Computed values

Task: estimate the PBE result for MgZn$_{2}$O$_{3}$ [Cm].
Answer: lattice constant a 11.92 Å, lattice constant b 3.294 Å and length of lattice vector c 7.740 Å

Q: What does PBE give for a N atom occupying a C lattice site (site 3 of 5) in ordered Sn$_{0.2}$Si$_{0.8}$C [P3m1] (1-in-15 replacement) (remark: doubtful)?
A: The ΔE$_{sub}$ is 0.05 eV.

Q: What does SevenNet-l3i5 (machine-learned potential) give for ordered PbZr$_{0.5}$Ti$_{0.5}$O$_{3}$ [P4mm]?
A: The atomic volume is 14.4 Å³/atom.

Q: What does RPBE give for a Cu$_{2}$NiSn(001) slab [Cmcm] (6.5 Å thick layer) (remark: doubtful: it includes the strain energy of another functional's geometry)?
A: The surface formation energy is 0.81 J m⁻².

Task: estimate the PET-OMat-S+D3(BJ) (machine-learned potential) result for ordered In$_{0.25}$Ga$_{0.75}$Te$_{0.375}$Se$_{0.625}$ [P3m1].
Answer: elastic stiffness coefficient c$_{44}$ 9.08 GPa and ν$_{VRH}$ 0.255

Q: What does LDA give for a neutral N vacancy (site 3 of 5) in Ga4Al2N5P [P3m1] (36-atom cell)?
A: The density of states within about 0.4 eV of the Fermi energy is 0.121 states/eV per atom.

Task: estimate the PBEsol result for dihafnium sulfide [P6$_{3}$/mmc].
Answer: density of states within about 0.2 eV of the Fermi energy 0.400 states/eV per atom

Q: What does SCAN give for a (001) slab of cerussite (lead(II) carbonate) [Pnma] (17.1 Å thick layer)?
A: The EA is 2.64 eV.

Q: What does HSE03 give for PbCdSSe [R3m]?
A: The calculated band gap is 1.00 eV.

Task: estimate the PBE result for Fe substituting for Al in AlGa3P4 [P-43m] (1 in 4) (remark: doubtful: the moment doesn't fit the electron count, so bands are partly filled on this k-mesh).
Answer: total spin magnetic moment of the cell 3.889 μ_B and highest spin moment of any atom 2.936 μ_B

Task: estimate the SevenNet-l3i5 (machine-learned potential) result for CaZrCo$_{4}$Si$_{4}$ [C2/m].
Answer: atomic volume 14.2 Å³/atom

Q: What does PET-OMat-S (machine-learned potential) give for MoReS$_{4}$ [Pm] (remark: doubtful: it includes the strain energy of another functional's geometry)?
A: The ΔH$_{f}$ is -0.59 eV per atom.

Task: estimate the PBEsol result for ordered Si$_{1.5}$Ge$_{0.5}$N$_{2}$O [P1].
Answer: ΔH$_{f}$ -1.45 eV per atom

Q: What does PET-MAD-S 1.6 (machine-learned potential) give for Mo2SSe3 [Cm] (remark: doubtful: it includes the strain energy of another functional's geometry)?
A: The ΔH$_{f}$ is -0.79 eV per atom.

Q: What does PBE give for a zinc-blende aluminium arsenide(110) slab [F$\bar{4}$3m] (10.0 Å thick layer)?
A: The EA is 4.51 eV.
In experiments on AlAs (F-43m), the electron affinity is 3.5 eV (approximate value).

Q: What does PBE+D3(BJ) give for Hf substituting for Ta (next to 3 S and 4 Se) in PdTa2S4Se2 [Cm] (16.7% Hf)?
A: The lattice constant a is 11.86 Å, the lattice constant b is 3.288 Å, the length of lattice vector c is 10.18 Å, the doped-site bond distance d$_{avg}$, averaged over the 7 nearest neighbours is 2.635 Å and the ΔV/V (per-atom volumes) is 1.060 %.

Task: estimate the PET-OMat-S (machine-learned potential) result for a Cd atom occupying a Bi lattice site in Laves phase CsBi$_{2}$ [Fd$\bar{3}$m] (1-in-16 replacement).
Answer: ΔE$_{sub}$ 0.27 eV

Q: What does r2SCANh give for ordered Zr$_{0.75}$Ti$_{0.25}$PdSn [P$\bar{4}$3m] (remark: doubtful: it includes the strain energy of another functional's geometry)?
A: The energy of mixing ΔE$_{mix}$ (reference states: TiPdSn and ZrPdSn, both in space group F$\bar{4}$3m) is 9.879 meV/atom.

Q: What does LDA give for Sr$_{2}$TiMnO$_{6}$ [I4/m]?
A: The calculated maximum gap around the Fermi energy is 0.492 eV and the calculated gap between the highest occupied and lowest unoccupied levels is 0.492 eV.

Task: estimate the HSE06@PBE result for a zinc-blende gallium monophosphide(110) slab [F$\bar{4}$3m] (5.8 Å thick layer).
Answer: calculated band gap 0.99 eV
In experiments on GaP (F-43m), the band gap is 2.3 eV (p-type).

Task: estimate the PBE+D3(BJ) result for ordered Zn$_{0.5}$Cd$_{0.5}$Cl$_{1.5}$Br$_{0.5}$ [P3m1] (remark: doubtful: the cell and its end members may not have kept one structure).
Answer: energy of mixing ΔE$_{mix}$ (reference states: Cd$_{2}$Cl$_{3}$Br and Zn$_{2}$Cl$_{3}$Br, both in space group P3m1) 13.7 meV/atom

Task: estimate the PBEsol result for a slab model of the (001) surface of CoFe (approximately 8 Å thick, {110} in cubic notation).
Answer: density of states within about 0.2 eV of the Fermi energy 1.386 states/eV per atom, near-E$_{F}$ spin polarization -72.61 % and highest spin moment of any atom 2.578 μ_B

Task: estimate the RPBE result for a Co$_{2}$HfSi$_{2}$(100) slab [I4/mmm] (5.5 Å thick layer).
Answer: work function Φ 4.38 eV

Q: What does GFN1-xTB (tight binding) give for a neutral W vacancy in NbWS4 [P-6m2] (24-atom cell)?
A: The density of states within about 0.4 eV of the Fermi energy is 0.716 states/eV per atom.

Q: What does PET-OMAD-S (machine-learned potential) give for a fluorite-type PtSn$_{2}$(111) slab [Fm$\bar{3}$m] (15.1 Å thick layer)?
A: The surface formation energy is 0.61 J m⁻².

Task: estimate the HSE06@PBE result for a slab model of the (0001) surface of lithium metaniobate (approximately 9 Å thick, with H on the outermost Li sites).
Answer: calculated band gap 5.28 eV

Q: What does AM05 give for ordered Ge$_{1.5}$Si$_{1.5}$N$_{4}$ [R$\bar{3}$m]?
A: The calculated maximum gap around the Fermi energy is 2.545 eV and the calculated gap between the highest occupied and lowest unoccupied levels is 2.545 eV.

Task: estimate the r2SCAN result for a NiFe(100) slab [C2] (8.1 Å thick layer).
Answer: magnetic moment per atom 1.79 Bohr magnetons per atom

Task: estimate the PBE result for a 2D slab of BiSc$_{3}$Se$_{2}$Te$_{4}$ (remark: doubtful).
Answer: VBM depth below vacuum 5.72 eV

Task: estimate the PBEsol result for a CuAgBr$_{2}$(11$\bar{2}$0) slab [R3m] (6.1 Å thick layer).
Answer: average nearest-neighbor distance 2.430 Å, geometric slab thickness excluding atomic radii 4.872 Å and shortest interatomic distance d$_{min}$ 2.275 Å

Task: estimate the PBEsol result for a Bi atom occupying a Si lattice site in carborundum [R3m] (+2% (111) epitaxial strain, dopant fraction 1/16).
Answer: lattice constant a 3.144 Å, length of lattice vector c 7.614 Å, doped-site bond distance d$_{avg}$, averaged over the 4 nearest neighbours 2.170 Å and ΔV/V (per-atom volumes) 1.267 %

Task: estimate the HSE03 result for the (11-20) surface of SnGe2SSe2 [P3m1] (5.9 Å film).
Answer: calculated band gap 0.64 eV